PBEsol run on Zr3Ga2 [P4/mbm], (100) surface, 14.5 Å film finished: work function Φ = 3.74 eV
PW91 run on Ti2TaCo9 [P4/mmm], Al_{Co} (site 4 of 4), 11.1% Al doping finished: mean density of states in a window of roughly ±0.4 eV centred on EF = 1.020 states/eV per atom
GFN1-xTB (tight binding) run on CSi7 [P1], at a (001) biaxial strain of -0.75%, indices referred to the ordered structure's axes finished: mean density of states in a window of roughly ±0.4 eV centred on EF = 0.100 states/eV per atom
r2SCAN run on AlAs [Pa-3], Al_{i}[0], Al-rich limit, 32-atom supercell (remark: doubtful: it includes the strain energy of another functional's geometry) finished: defect formation enthalpy ΔHf = 3.13 eV
r2SCAN run on MoSSe [P-3m1], ultrathin sheet, 3 monolayers (remark: doubtful) finished: electron affinity = 4.62 eV
PBEsol run on PdIrGe [Pm] finished: average nearest-neighbor distance around Ir (CN = 4) = 2.507 Å
r2SCAN run on MgZn3O4(11-20) slab [R3m], film thickness 8.1 Å finished: electron affinity = 3.81 eV
r2SCAN run on Hf3ZrTi2N6 [P-1], Ru_{Ti}, 1 out of 4 finished: lattice constant a = 3.166 Å, b lattice parameter = 5.422 Å, unit cell dimension c = 8.336 Å, average nearest-neighbor distance at the 6-coordinate dopant site = 2.234 Å, per-atom volume change ΔV/V0 = 0.261 %
PET-OMat-S+D3(BJ) (machine-learned potential) run on gamma-GaSe [R3m], sheet, 1 layer finished: cleaving energy = 0.30 J m⁻²
PBEsol run on BaMg2Pb2 [P4/nmm] finished: heat of formation = -0.43 eV per atom
WC run on TaReSi4(100) slab [C2/m], film thickness 4.0 Å finished: work function Φ = 4.51 eV
PBEsol run on HfZr3O8 [Amm2], V_{Zr}[0] (site 2 of 2), calculated in a cell of 24 atoms finished: calculated width of the largest electronic gap close to EF = 3.399 eV, calculated highest occupied to lowest unoccupied eigenvalue gap = 0.000 eV